Calculated properties

PBEsol ΔSCF on r2SCAN+rVV10 geometries predicts that a Sn atom (in Cl3H2HfO3Sn; bonded to 3 O, and to 2 O of the surface) of the adsorbed product of the step Sn-O-H* + HfCl4 → Sn-O-HfCl3* + HCl (earlier: SnCl4 binds at O-H and loses Cl as HCl, then H2O replaces the grafted group's Cl with OH, releasing HCl (three times)) on α-cristobalite SiO2(101) slab with single (Q3) silanols at a coverage of 4.9 nm⁻² (surface coverage 0.61 nm⁻²) (remark: its lab check passed, but had no case like this; its calibration, in a metal, may not carry over; the product may have lower forms) has a core-level Sn 3d5/2 binding energy (from the vacuum level of the adsorbate-free surface, calibrated to one measured line) of 493.52 eV.
HSE06 ΔSCF on r2SCAN+rVV10 geometries gives a Sn atom (in Cl3Sn; bonded to 3 Cl, and to Si of the surface) of reacted SnCl4 (split into Cl3Sn (on Si) and Cl (on Si)) on Si(100)-(2×1), with one H on each dimer atom (coverage 0.85 per nm²) (remark: its lab check passed, but had no case like this; its calibration, in a metal, may not carry over; other products may be lower) a core-level Sn 3d5/2 binding energy (from the vacuum level of the adsorbate-free surface, calibrated to one measured line) of 491.68 eV.
PBEsol ΔSCF on r2SCAN+rVV10 geometries gives a Sn atom (in Cl3Sn; bonded to 3 Cl, and to Ir of the surface) of reacted SnCl4 (split into Cl3Sn (on Ir) and Cl (on Ir)) on Ir(111) (clean surface) (surface coverage 0.98 nm⁻²) (remark: its lab check passed, but had no case like this; its calibration, in a metal, may not carry over; other products may be lower) a core-level Sn 3d5/2 binding energy (from the Fermi level, calibrated to one measured line) of 485.35 eV.